Computed values

PBEsol gives the (11-20) surface of PtNiAl3 (P3m1) (4.1 Å film) (remark: doubtful: it includes the strain energy of another functional's geometry) a surface energy of 1.85 J/m^2.
r²SCAN gives a (110)-oriented surface of tantalum niobium carbide (TaNbC₂) (P4/mmm, no. 123) (film thickness 8.9 Å) (remark: doubtful: it includes the strain energy of another functional's geometry) a surface energy of 1.55 J/m^2.
PBE gives a (010)-oriented surface of Si₂P₂S (Cmc2₁, no. 36) (film thickness 6.3 Å) (remark: doubtful: it includes the strain energy of another functional's geometry) a surface energy of 0.21 J/m^2.
WC gives the (001) surface of rock-salt ZnO (Fm-3m) (10.8 Å film) (remark: doubtful: it includes the strain energy of another functional's geometry) a surface energy of 0.84 J/m^2.
PBEsol gives the (111) surface of Mo3Ni (Pm-3m) (6.6 Å film) a surface energy of 2.91 J/m^2.
RPBE predicts that a (010)-oriented surface of tantalum oxide (Ta₂O₅) (Cmmm, no. 65) (film thickness 13.0 Å) (remark: doubtful: it includes the strain energy of another functional's geometry) has a surface energy of 0.32 J/m^2.
PBE predicts that a (100)-oriented surface of θ-Fe₃C (film thickness 5.0 Å) has a surface energy of 2.83 J/m^2.
SCAN gives a (100)-oriented surface of calcium magnesium hydride (CaMgH₄) (P2₁/m, no. 11) (film thickness 11.5 Å) (remark: doubtful: it includes the strain energy of another functional's geometry) a surface energy of 0.83 J/m^2.
r²SCAN gives a (100)-oriented surface of LuNi₂B₂C (I4/mmm, no. 139) (film thickness 5.1 Å) (remark: doubtful: it includes the strain energy of another functional's geometry) a surface energy of 2.51 J/m^2.
PBE predicts that a (11-20)-oriented surface of Zn₂STe (R3m, no. 160) (film thickness 6.1 Å) (remark: doubtful: it includes the strain energy of another functional's geometry) has a surface energy of 0.22 J/m^2.
PBEsol predicts that a (10-10)-oriented surface of NiPt intermetallic (R-3m, no. 166) (film thickness 6.2 Å) has a surface energy of 2.30 J/m^2.
WC gives a (010)-oriented surface of tantalum niobium carbide (TaNb₂C₃) (Immm, no. 71) (film thickness 8.9 Å) (remark: doubtful: it includes the strain energy of another functional's geometry) a surface energy of 1.78 J/m^2.
PBEsol gives a (010)-oriented surface of cobalt boride (CoB) (Pnma, no. 62) (film thickness 7.6 Å) a surface energy of 3.48 J/m^2.
LDA gives a (001)-oriented surface of Ni₃Sn₄ intermetallic (C2/m, no. 12) (film thickness 5.0 Å) (remark: doubtful: it includes the strain energy of another functional's geometry) a surface energy of 1.28 J/m^2.
MACE-MPA-0 (machine-learned potential) gives a (001)-oriented surface of NiFe intermetallic (Pmma, no. 51) (film thickness 4.3 Å) a surface energy of 1.98 J/m^2.
PBE gives the (010) surface of HfZrSi2 (P21/m) (7.6 Å film) a surface energy of 1.82 J/m^2.